DFT results

| Formula | Space group | Method | Remark | Total magnetic moment per atom [μ_B/atom] |
|---|---|---|---|---|
| RbGdIn<sub>7</sub>Ga<sub>3</sub>Te<sub>12</sub> | #5 | r²SCAN+rVV10 | the magnetic order is undecided | 0.29 |
| CsRb<sub>2</sub>Bi<sub>2</sub>Nb<sub>3</sub>O<sub>12</sub> | #155 | r2SCAN | - | 0.00 |